Simulation summary

1. CH$_3$CH(CH$_3$)OH* → CH$_3$CH(CH$_2$)OH* + H* on Cu(111): r2SCAN+rVV10//rev-vdW-DF2 (remark: not checked against measurements) ΔE$_{rxn}$ (species adsorbed separately) 0.65 eV
2. Aurivillius-phase SrBi2Ta2O9 (space group Cmc21), K on Bi's site: HSE06 (remark: a charge may not be stable; the carriers may be the host's own; the host's gap is unsure) ε(4+/3+) − E$_v$ 0.09 eV, E$_c$ − ε(4+/3+) 3.69 eV
3. HCOO/Co(0001): rev-vdW-DF2 total net Bader charge summed over the adsorbate atoms -0.64 e, adsorbate-induced work function change, one adsorbate per 0.85 nm² -0.32 eV, wavenumber of the stiffest harmonic adsorbate mode 2954 cm^-1
4. the gas-phase dissociative ionization e⁻ + AlMe(OSiH3) → Al(OSiH3) + CH3⁺ + 2 e⁻: ωB97M-V//ωB97X-D3(BJ) (remark: not checked against measurements) thermochemical onset at 0 K 10.98 eV
5. reaction Ru(C2H5)Cp(CO)2* → Ru(C2H5)Cp(CO)* + CO* on Ru(10-15): r2SCAN+rVV10//rev-vdW-DF2 (remark: the same calculation in rev-vdW-DF2 missed its lab check) transition-state energy relative to the adsorbed reactant 0.28 eV, apparent activation barrier, referenced to the gas-phase reactant -3.74 eV
6. gaseous Al(SH)3, name: tris(sulfanyl)aluminium: ωB97X-D3(BJ) zero-point energy E$_{ZP}$ 0.795 eV, lowest vibrational frequency in the harmonic approximation 120 cm^-1, highest harmonic vibrational frequency 2747 cm^-1
7. otherwise hydrogen-terminated Si(001)-2×1 surface, reaction SnH3* + H* → SnH2* + H2(g) (elimination from an adsorbed fragment; the group's H leaves with the other site's H) at the two atoms of one dimer (Ge-SnH3 and Ge-H), 2.36 nm² cell: RPBE//r2SCAN+rVV10 (remark: not checked against measurements) E$_a$ 1.44 eV
8. slab of Si(111) whose top-layer atoms are each capped with one H, etch step (*Si)SiHCl2 → *SiH + SiCl2(g) (SiCl2 leaving), 1.15 nm² cell: HSE06-D3(BJ)//r2SCAN+rVV10 with a CCSD(T) cluster correction (remark: r2SCAN+rVV10 missed its lab check on barriers) E$_a$ 2.14 eV, ΔE‡_rev (adsorbed products → TS) 0.52 eV, overall activation barrier including desorption (largest uphill energy difference from any state to a later one) 2.14 eV
9. diamond-cubic Ge (space group Fd-3m), vacancy of Ge next to interstitial F, net spin 2 μB at charge -1 and 1 μB at charge -2: HISS (remark: the spin is unsure) generalised configuration coordinate offset ΔQ between the -1 and -2 charge states 5.97 amu^½ Å, maximum displacement of any atom between the q = -1 and q = -2 geometries 0.76 Å
10. hexafluorobutadiene adsorbed on hydroxylated monoclinic HfO2(-111), with 2.3 terminal OH and 2.3 bridging OH per nm², coverage 0.76 per nm², intact: r2SCAN+rVV10 (remark: a bond of the surface opens) minimum F-Hf distance between adsorbate F and surface Hf 2.52 Å, minimum C-Hf distance between adsorbate C and surface Hf 2.37 Å, minimum C-O distance between adsorbate C and surface O 1.34 Å, shortest H-bond distance r(H···F), surface O-H donor 1.89 Å, largest Δd(C-C) on adsorption 0.213 Å, largest adsorption-induced change in C-F bond length 0.101 Å
11. HfO2/SiO2 on Si0.5Ge0.5(001) strained to Si, Si atom (bonded to 4 O at 1.61 to 1.63 Å; 1.9 Å into the amorphous SiO2 from the Si0.5Ge0.5/SiO2 interface at the channel's upper face) in a stack: PBEsol ΔSCF on HSE06 geometries (remark: atoms' shifts narrowly missed their lab check; one small model of the interface; the alloy is an ordered stand-in; the frozen core made Si's shifts 12% too large in test molecules; includes this model's interface dipole) ΔBE(Si 2p) vs. the Si$_{0.5}$Ge$_{0.5}$ interior mean 3.35 eV, initial-state shift ΔE$_B$ of the Si 2p level relative to its mean in the interior of the Si$_{0.5}$Ge$_{0.5}$ 1.41 eV, core-hole screening contribution to the Si 2p shift with respect to the average line in the interior of the Si$_{0.5}$Ge$_{0.5}$ 1.94 eV
12. wurtzite GaN with Sc on 8.33% of the cation sites, (0001) film at -2% biaxial strain, one quasi-random Ga44Sc4N48 cell, uniform polarization reversal through the layered hexagonal structure: r2SCAN+rVV10 (remark: not checked against measurements) energy barrier to polarisation reversal, ΔE$_b$ 624.9 meV per formula unit, end-point energy difference of the switching path (final minus initial) at fixed dopant arrangement -0.1 meV per formula unit